Crystal & Space group & Method & Remark & Formation enthalpy [eV per atom] \\
\hline
BaLaTe2 & P4/mmm & HSE06 & doubtful: it includes the strain energy of another functional's geometry & -1.8 \\
Ta2NbIrNi2 & I4mm & r2SCAN & - & -0.3 \\
ordered Sn0.6Ge0.4Te2 & P-3m1, no. 164 & LDA & - & -0.1 \\
MgMoS4 & P2/c & r2SCAN & - & -0.7 \\
Ti3B4 & Immm, no. 71 & LDA & doubtful: it includes the strain energy of another functional's geometry & -1.0 \\
L12 TiCo3 & Pm-3m & r2SCAN & doubtful & -0.2 \\
Cu2ZnSiSe2Te2 & Fmm2, no. 42 & LDA & doubtful: it includes the strain energy of another functional's geometry & -0.1 \\
Zr3AlC & Pm-3m & MS2 & - & -0.6 \\
ordered In2Se0.5S2.5 & Cm, no. 8 & optB88-vdW & doubtful: it includes the strain energy of another functional's geometry & -0.7 \\
AgMg2Ga & R3m, no. 160 & r2SCAN & - & -0.1 \\
V6AlSn & Amm2 & r2SCAN & - & -0.1 \\
PdNiSn4 & P4/mmm & HSE06 & - & -0.3 \\